Calculations on MgCu4S5 in I-4 with PET-MAD-S 1.6 (machine-learned potential) yield a ΔEf of -0.52 eV/atom.
With SevenNet-l3i5+D3(BJ) (machine-learned potential), we obtain for Li2GaAlGe2 in R3m, No. 160 a ΔEf of -0.32 eV/atom.
With r2SCAN, we obtain for TiHfCN in I-4m2, No. 119 a ΔEf of -1.57 eV/atom.
With PBEsol, we obtain for Al3NiN in Pm-3m, No. 221 (remark: doubtful) a ΔEf of -0.25 eV/atom.
Calculations on TaW2HfS8 in P-6m2, No. 187 with LDA (remark: doubtful: it includes the strain energy of another functional's geometry) yield a ΔEf of -1.14 eV/atom.
With LAK, we obtain for Sr2FeBiO6 in P4/mmm, No. 123 (remark: doubtful: it includes the strain energy of another functional's geometry) a ΔEf of -2.10 eV/atom.
With r2SCAN, we obtain for YLaTaNbO8 in P2, No. 3 a ΔEf of -3.53 eV/atom.
Calculations on HfWO5 in Pm with revTPSS (remark: doubtful: it includes the strain energy of another functional's geometry) yield a ΔEf of -2.52 eV/atom.
With PBEsol, we obtain for Zr2Ga3Al3 in I-4m2, No. 119 a ΔEf of -0.54 eV/atom.
With SevenNet-l3i5 (machine-learned potential), we obtain for GeSi2C3 in P3m1, No. 156 a ΔEf of 0.13 eV/atom.
With WC, we obtain for zinc germanium nitride (ZnGeN2) in P3m1, No. 156 (remark: doubtful: it includes the strain energy of another functional's geometry) a ΔEf of -0.09 eV/atom.
With PBEsol, we obtain for CSi5 in P3m1, No. 156 a ΔEf of 0.27 eV/atom.
With PBE, we obtain for SnZrWSe6 in P3m1, No. 156 (remark: doubtful: it includes the strain energy of another functional's geometry) a ΔEf of -0.57 eV/atom.
With PET-OMat-S (machine-learned potential), we obtain for CdGe4Se2Te3 in I4mm a ΔEf of -0.17 eV/atom.
With MACE-MPA-0 (machine-learned potential), we obtain for InGaTe3 in R32 a ΔEf of -0.18 eV/atom.
With PBEsol, we obtain for ZrHfO4 in P-4m2, No. 115 a ΔEf of -3.59 eV/atom.
Calculations on Ca2FeNbO6 in P4/mmm with PBE (remark: doubtful: it includes the strain energy of another functional's geometry) yield a ΔEf of -2.47 eV/atom.
With WC, we obtain for tantalum phosphide (TaP) in Fm-3m, No. 225 a ΔEf of -0.48 eV/atom.
With PBEsol, we obtain for strontium gallium tantalate (Sr2GaTaO6) in P4/mbm, No. 127 a ΔEf of -2.85 eV/atom.
With LDA, we obtain for InGa2As3 in P3m1, No. 156 a ΔEf of -0.26 eV/atom.
Calculations on CaCr2PAs in I4mm, No. 107 with MACE-MPA-0 (machine-learned potential) (remark: doubtful: it relaxed to a cell whose proportions differ from the given one's by over 8%) yield a ΔEf of -0.56 eV/atom.
With r2SCAN, we obtain for tungsten diboride (WB2) in R-3m, No. 166 (remark: doubtful: it includes the strain energy of another functional's geometry) a ΔEf of -0.33 eV/atom.
Calculations on Zn3S2Se in P3m1, No. 156 (P3m1 order with 33% unlike pairs) with WC yield a ΔEf of -0.73 eV/atom.
Calculations on Bi8Se3S in P3m1 with MACE-MPA-0 (machine-learned potential) (remark: doubtful: it includes the strain energy of another functional's geometry) yield a ΔEf of -0.17 eV/atom.